Simulation summary

| compound | symmetry | system | theory | result |
|---|---|---|---|---|
| Pd₂CuIn | No. 123 | - | PBEsol+SOC | theoretical bandgap energy 0.00 eV |
| orthorhombic Sb₂S₃ | - | +1.5% axial strain along [001] at fixed cross-section | r²SCAN+D3(BJ) | directionally averaged hole effective mass (harmonic mean) 0.621 mₑ; ΔE vs. the undeformed cell 0.632 meV atom⁻¹; uniaxial tensile stress (negative in compression) 0.623 GPa |